First-principles data

Task: estimate the DFT (r2SCAN) result for the O(i)–Zr(La) pair in A-type lanthanum oxide (charge -1, C3 but nearly C3v symmetry, local vibrational mode: the highest of 2, an asymmetric Zr-O-O stretch).
Answer: angle of the mode eigenvector to the crystallographic c axis at the defect's oxygen atom 0 degrees

Q: What does DFT (r2SCAN) give for Mg on Ga's site next to Sc on Ga's site in wurtzite GaN [P63mc] (charge -1, Cs symmetry, local vibrational mode: the highest of 3, in a phonon gap)?
A: The angle of the mode eigenvector to the crystallographic c axis at the defect's magnesium atom is 63 degrees.

Q: What does DFT (r2SCAN) give for the O(i)–N(i) pair in 4H-silicon carbide [P6_3mc] (4H polytype, charge -1, Cs symmetry, local vibrational mode: the 3rd highest of 5) (remark: may lie within the host's longitudinal optical band)?
A: The angle of the mode eigenvector to the crystallographic c axis at the defect's oxygen atom is 37 degrees.